Calculated properties

Crystal & Symmetry & System & Theory & Remark & Result \\
\hline
H$_{2}$O$_{2}$* → 2 OH* on O-precovered Rh(111) (11.9 O/nm²) & - & supercell area of 1.01 nm² & harmonic transition-state theory on optB88-vdW//rev-vdW-DF2 & the same calculation in rev-vdW-DF2 missed its lab check on clean surfaces' barriers; any barrier to entering the layer is left out & log10 γ (reaction probability per gas-phase collision with the surface, no blocking by the layer, 300 °C) -0.3 \\
clean InAs(110) & - & C atom (in CH3; bonded to 3 H, and to In of the surface) of the adsorbed product of the step AlMe3 → AlMe2* + Me*, coverage 0.64 × 10¹⁴ cm⁻² & PBEsol ΔSCF on r2SCAN+rVV10 geometries & not checked against measurements; the product may have lower forms & ΔE$_{B}$(C 1s) relative to gaseous Me3Al (reference C bound to 3 H and Al) -1.73 eV \\
zinc-blende ZnS(110) with as many H$_{2}$S as top-layer Zn, one in three dissociated to SH and H & - & Ti atom (in Cl3Ti; bonded to 3 Cl, and to S of the surface) of the adsorbed product of the step S-H* + TiCl4 → S-TiCl3* + HCl, coverage 0.82 × 10¹⁴ cm⁻² & r2SCAN on r2SCAN+rVV10 geometries & the surface is metastable, as it has a lower form; the product may have lower forms; less sure, as electrons probably drifted into a level that the hole pulls down & net Bader charge of the core-ionized titanium atom, core-hole charge included 1.60 e; number of electrons gained by the adsorbate on core-hole formation from Bader analysis, which overestimates the charge transfer 0.72 \\
organosilica glass (SiCOH) with Si:CH3 = 3:1 (model composition Si$_{30}$C$_{10}$O$_{55}$H$_{30}$) & - & reaction Si-O + HBr → Si-Br + H-O of one molecule with one Si-O bond, one representative site, d(Si–O) = 1.63 Å, ∠Si–O–Si = 144°, attacked Si bound to 3 O + 1 C, leaving O to 2 Si & PBE0-D3(BJ) on r2SCAN+rVV10 geometries & not checked against measurements; the glass is a bond-switching model & energy of the unreacted molecule adjacent to the bond vs. the isolated molecule and guest-free glass 0.02 eV \\
SiO$_{2}$/Si(110) & - & Si dangling bond (backed by three Si, a centre of the Pb family) with P in place of the Si near the interface, Si side of interface 2, d = 0.8 Å & HSE06 hybrid DFT & one site in one model & net spin polarization N↑ − N↓ in charge state 0 0.00 μ_B; closest-neighbor bond length of the P atom, to Si, charge state 0 2.275 Å; intrinsic atomic orbital (IAO) partial charge of P in charge state 0 -0.29 e \\
a-In–Ga–Zn–O with cation ratio In:Ga:Zn = 3:1:1 & - & O atom (neighbours Ga at 1.88 Å (which has 5 O), Ga at 2.00 Å (5 O), In at 2.17 Å (6 O)), defect-free, melt-quenched sample 5, broadened by 1 eV, energy scale aligned to the experimental peak of ZnO & LAK with a full core hole on r2SCAN geometries & such values missed their lab check; a learned potential made the glass & onset energy of the oxygen K-edge NEXAFS spectrum at the 0.25 Mb level 531.90 eV; spectral centroid E$_{c}$ of the oxygen K-edge absorption in the range 528 to 548 eV 538.12 eV; X-ray absorption peak energy E$_{p}$ (O K edge, 1st of 2 peaks) 534.1 eV; O K-edge XAS peak position (peak 2 of 2) 538.2 eV \\
gas-phase dissociative electron attachment e⁻ + BCpMe2 → BCpMe + CH3⁻ & - & - & CCSD(T)//ωB97X-D3(BJ) & not checked against measurements & thermodynamic threshold (T = 0 K) 4.11 eV \\
CH$_{3}$NCHC(CH$_{2}$)O* → CH$_{3}$NCH* + CH$_{2}$CO* on the Ni/Si-terminated NiSi(010) surface (b < a < c) & - & - & rev-vdW-DF2 & not checked against measurements & ΔE$_{rxn}$ (species adsorbed separately) -0.03 eV \\
H-passivated AlN(0001) (2×2) surface with N adatoms & - & reaction H(g) + H* → H2(g) (abstraction by a radical) at a surface N adatom, 1.00 nm² supercell & RPBE//r2SCAN+rVV10 & not checked against measurements & E$_{ads}$ of the unreacted molecule (negative = bound) 0.03 eV; energy of the separated products relative to the separated reactants 0.33 eV; E$_{rxn}$ with the gaseous product still adsorbed, relative to the separated reactants 0.34 eV; product desorption energy 0.00 eV \\
initially bare Si0.5Ge0.5(100), with buckled dimers (p(2×2)), after adsorbing 3.3 O per nm² & - & 1.23 nm² cell & r2SCAN+rVV10 & a rebuilt layer, which a real surface needn't reach; from a provisional projection; one random arrangement of the alloy & avg. ICOHP of intact Si–Ge/Si–Si back bonds, before modification, surface Si binding 1 added O -5.20 eV; average ICOHP per intact back bond to Ge or Si on the modified surface, for surface Si coordinated by 1 added O -5.44 eV \\
β-Si3N4(0001) with 6.0 NH2 and 6.0 NH per nm² & - & reaction N-H* + Ti(OEt)4 → N-Ti(OEt)3* + EtOH (first ligand exchange), 1.50 nm² cell & rev-vdW-DF2//r2SCAN+rVV10 & not checked against measurements & binding energy of the reactant to the surface (negative if bound) -0.89 eV; reaction energy with reactants and products at infinite separation 0.15 eV; ΔE from infinitely separated reactants to infinitely separated products for the best of the sites tested 0.06 eV; net energy change for adsorption plus surface reaction, starting from separated reactants and excluding product desorption -0.41 eV; gaseous product desorption energy 0.56 eV \\
interstitial-type H defect near the interface of an orthorhombic Hf$_{0.5}$Zr$_{0.5}$O$_{2}$(100) layer on non-crystalline SiO$_{2}$ & - & on the a-SiO$_{2}$ side, 6.4 Å from interface 1, bonds: 1 O at charge +1, 1 Si at charge -1 & r2SCAN meta-GGA & one site in one model; a metastable level in HSE06; the H stays a proton, with its electrons on the stack's own atoms; its depth differs with its charge; the same calculation in HSE06 missed its lab check & thermodynamic transition level (0/-1) with respect to the valence band maximum of orthorhombic Hf$_{0.5}$Zr$_{0.5}$O$_{2}$ 3.03 eV \\
hydroxylated β-Ga2O3(010), with 5.8 terminal OH and 5.8 bridging OH per nm² & - & F atom (in F5W; bonded to W; accepting an H bond from O; one of 4 alike) of the adsorbed product of the step O-H* + WF6 → O-WF5* + HF, coverage 0.73 per nm² & HSE06 ΔSCF on r2SCAN+rVV10 geometries & its lab check passed, but had no case like this; the product may have lower forms & binding energy E$_{b}$ of the fluorine 1s level with respect to the vacuum level of the surface without adsorbates (calibrated to one measured line) 691.08 eV \\
ordered Hf$_{0.5}$Zr$_{0.5}$O$_{2}$ & #7 & Co incorporated on the Hf sublattice ($\mathrm{Co_{Hf}}$), polar orthorhombic phase, Hf and Zr in alternate (001) planes, charge -2, spin 3/2, about C1 symmetry, nucleus: Co with 6 O at 2.08 to 2.28 Å, part of the defect and with the most spin & r2SCAN on HSE06 geometries & not checked against measurements & ⁵⁹Co nuclear quadrupole coupling constant -60.9 MHz \\
Zn2SnO4 & P4122 & Re on Sn's site & G0W0@r2SCAN + r2SCAN relaxation energies & spin-orbit coupling matters here, and is left out; less sure for a partly filled d or f shell; the host's gap may be too narrow; not converged with the cell's size; not checked against measurements & transition level ε(+3/+2) measured from the VBM 1.20 eV \\
the gas-phase oxidative addition Ir(hfac)(CO)2 + HCl → IrH(hfac)Cl(CO)2 & - & hfac: hexafluoroacetylacetonate & ωB97M-V//ωB97X-D3(BJ) & this method missed its lab check on transition metals' reaction enthalpies & ΔH$_{r}$(T = 298 K) -45.7 kJ/mol; Gibbs free energy of reaction at 100 °C and 1 bar 7.8 kJ/mol; Gibbs free energy of reaction at 200 °C and 1 bar 22.5 kJ/mol; Gibbs free energy of reaction at 300 °C and 1 bar 37.2 kJ/mol; Gibbs free energy of reaction at 400 °C and 1 bar 51.8 kJ/mol \\
bixbyite In$_{2}$O$_{3}$ & #206 & Au incorporated on the In sublattice ($\mathrm{Au_{In}}$), charge +1, spin 1/2, on the In site with 6 O at a mean 2.18 Å, about Ci symmetry, nucleus: O with 1 Au at 2.03 Å and 3 In at 2.22 to 2.27 Å, 2.03 Å from the atom with the most spin, mean of 4 alike & HSE06 hybrid DFT & this charge is never the stable one & a$_{iso}$(¹⁷O) -7.69 MHz; ¹⁷O dipolar hyperfine coupling T (A∥ = a$_{iso}$ + 2T) -4.80 MHz; eQV_zz/h at the ¹⁷O nucleus -7.52 MHz; quadrupole asymmetry parameter 0.23; atomic spin population (Voronoi partitioning) 0.024 electrons; PAW-sphere s spin population of the atom 0.001 electrons \\
cubic BN & - & C–H defect pair ($\mathrm{C_{N}}$–$\mathrm{H_{i}}$), charge -1, spin 1/2, about Cs symmetry, nucleus: N with 1 H at 1.04 Å and 3 B at 1.53 Å, 2.38 Å from the atom with the most spin & PBEsol on HSE06 geometries & this charge is never the stable one & ¹⁴N Fermi contact hyperfine constant 32.8 MHz; ¹⁴N anisotropic hyperfine constant b (A∥ = a + 2b) 2.41 MHz; atomic spin population (Voronoi partitioning) 0.042 electrons \\
Ir(111)-(2×2)-O (fcc hollow, 1/4 ML) & - & band of the bend of CH bonded to two C and Ru (mixed with the bend of CH bonded to two C and Ir; the 3rd highest in wavenumber of 6 such; 3 modes per cell) at the reacting site after the step RuCp2 → Ru(C5H5)* + C5H5*, 1.0 nm² surface cell & r2SCAN+rVV10 & such values missed their lab check in r2SCAN+rVV10; the product may have lower forms & intensity-weighted average harmonic wavenumber 1062 cm⁻¹; harmonic band position after H → D exchange 766 cm⁻¹ \\
(11$\bar{2}$0) surface of α-AlF$_{3}$ & - & reaction Al* + 3 F* + 2 Zn(C2H5)2(g) → Al vacancy + AlF(C2H5)2(g) + 2 ZnF(C2H5)(g) at a top Al atom (originally bonded to 5 F), 1.39 nm² supercell & r2SCAN+rVV10 & this method missed its lab check on which materials etch & net reaction energy per atom removed 5.65 eV \\
clean TiC(100) surface & - & ordered monolayer of the amine C12H27N (R-NH2 → RNH2*, R = dodecyl), areal density 5.36 nm⁻², 1-molecule supercell & rev-vdW-DF2 & this kind of calculation missed its lab check; such changes were mostly too negative & work function shift relative to the uncoated surface -2.58 eV \\
theta-Al$_{2}$O$_{3}$ & - & S interstitial ($\mathrm{S_{i}}$), most stable configuration on the diffusion path & DFT (PBEsol) & not checked against measurements & algebraically smallest eigenvalue of P$_{ij}$, the elastic dipole tensor, in the -2 charge state with E$_{F}$ at the valence-band edge (positive if the crystal expands) 3.6 eV; median eigenvalue of P$_{ij}$ for q = -2 and E$_{F}$ = E$_{v}$ (positive = lattice expansion) 28.7 eV; maximum eigenvalue of the elastic dipole tensor P$_{ij}$ for q = -2 and E$_{F}$ = E$_{VBM}$ (positive = expansive) 39.9 eV \\
Mg on Si sites at the (211) twin boundary in C11b WSi$_{2}$ & - & Γ = 1/0.85 atoms/nm² & DFT (PBEsol) & not checked against measurements & solute binding energy at the most stable site relative to a substitutional site in bulk WSi$_{2}$, negative if bound -1.10 eV \\
substitutionally Al-doped Zn$_{2}$SnO$_{4}$ (P$_{4122}$) (6.25% of Zn sites, 1.5×10²¹ cm⁻³) & - & charge-neutral periodic doping, site bonded to 6 oxygen atoms, cell fixed to the undoped r2SCAN lattice, dopant site symmetry 2, no spin-orbit interaction & TASK on r2SCAN geometries & not checked against measurements & dopant-induced VB edge shift (host-core reference) -0.092 eV; spectral weight retained by the valence band edge 88 %; Al character of the VBM 0.0 %; conduction-band shift ΔE$_{c}$ relative to the undoped crystal, aligned at the host cores -0.125 eV; spectral weight retained by the conduction band edge 99 %; Al contribution to the conduction band minimum 0.8 % \\
a Ga vacancy near the interface of Si3N4 on the polar faces of Al0.25Ga0.75N & - & 5.8 Å into the Al0.25Ga0.75N from interface 1, the metal face, (0001), of Al0.25Ga0.75N against Si3N4, at a site bonded to 4 N & TASK & one site in one model; the defect moves or rebonds away from this site; a broken-symmetry spin state; the same calculation in HSE06 missed its lab check & effective electron correlation energy, U_eff, of the defect in charge state +2 -0.40 eV; effective electron correlation energy, U_eff, of the defect in charge state +1 0.02 eV \\
aqueous equilibrium [WO3(H3SiO4)]⁻ + H4SiO4 + H2O ⇌ [WO2(H3SiO4)2(OH)(H2O)]⁻ & - & ligand, in any protonation state: silicate & PBE0-D3(BJ)/SMD//B3LYP-D4 with 12 explicit outer waters & not checked against measurements, and ωB97M-V/SMD's mean absolute error on binding constants is 2.5 log units & log K value for the reaction at 25 °C -5.2 \\
reactant complex of the gas-phase reaction Ru(acac)2(CO)2 + C6H5OH → Ru(OC6H5)(acac)(CO)2 + Hacac & - & singlet; second reactant: a molecular model of a phenolic hydroxyl; surface modeled: an oxidised carbon mask, or a resist; Hacac: acetylacetone (enol), acac: acetylacetonate & PBE0-D3(BJ)//ωB97X-D3(BJ) & not checked against measurements & enthalpy minus the summed enthalpies of the isolated reactants, all at 298 K -47.7 kJ/mol \\
thermal ALD of Ru on Ru(10-11) from Ru(dmbd)(CO)3, then H2 & - & doses: 10 Pa for 2 s then 100 Pa for 10 s, with 5 s purges, dmbd: 2,3-dimethylbutadiene & a mean-field microkinetic model on r2SCAN+rVV10//rev-vdW-DF2 (worse than guessing on published processes) & this model missed its lab check; the precursor already loosens a ligand as it lands; the model has no sink for the precursor's carbon, so any that stays limits growth; self-limited growth, with solid C favoured & net growth per cycle (GPC) of Ru at 200 °C 0.19 atoms/nm²; net growth per cycle (GPC) of Ru at 300 °C 0.97 atoms/nm²; net growth per cycle (GPC) of Ru at 400 °C 1.0 atoms/nm² \\
amorphous Sc2O3 & - & one Kr atom & rev-vdW-DF2 on r2SCAN+rVV10 geometries & not checked against measurements; a learned potential made the glass; in some cells a lower path may be missing, or counted from a lower form of the glass, or one of the path's saddles is unconfirmed, so the barrier may be too low & median E$_{a}$ for permeation (highest transition state on the easiest route through the glass vs. the free gas, n = 5 cells) 5.80 eV; median migration energy E$_{m}$ of 5 model cells (deepest site to the peak of the lowest-barrier path across the glass) 2.99 eV \\
I-covered 4H-SiC(11$\bar{2}$0) (bare starting surface, 7.5 I nm⁻²) & - & 1.07 nm² supercell & r2SCAN+rVV10 & - & avg. Bader partial charge prior to modification, surface Si binding 1 added I 2.75 e; mean net atomic charge (Bader) after modification, surface Si with 1 added I neighbours 2.66 e; mean d(Si–C) of intact back bonds, pre-modification, surface Si receiving 1 added I 1.792 Å; post-modification average Si–C back-bond distance (unbroken bonds) at surface Si sites with 1 added I 1.845 Å \\
clean m-HfO$_{2}$(001) & - & C atom (in C5HF6O2; bonded to 3 F and C; C-F 1.34 to 1.35 Å, C-C 1.51 Å) of reacted hexafluoroacetylacetone (enol) (split into C5HF6O2 (on Hf and O) and H (on O)), coverage 0.95 × 10¹⁴ cm⁻² & r2SCAN on r2SCAN+rVV10 geometries & the surface is metastable, as it has a lower form; other products may be lower & Q$_{Bader}$ of C (ground state) 1.84 e; net Bader charge of the core-ionized carbon atom, core-hole charge included 0.85 e; number of electrons gained by the adsorbate on core-hole formation from Bader analysis, which overestimates the charge transfer 0.17 \\
monoclinic ZrO$_{2}$ & #14 & Ru incorporated on the Zr sublattice ($\mathrm{Ru_{Zr}}$), q = +2, S = 1, approximate C1 symmetry & DD-PBE0 on HSE06 geometries & the ground state is unsure & net unpaired spin on all oxygen atoms combined 0.64 electrons; net unpaired spin on all ruthenium atoms combined 1.35 electrons; net unpaired spin on all zirconium atoms combined 0.01 electrons \\